{"compound": "ZnOsF6", "space_group": "No. 148", "system": "point defect Nb_Os, 1 out of 4", "method": "r2SCAN+D3(BJ)-ATM", "total magnetization of the cell [μ_B]": 5.001}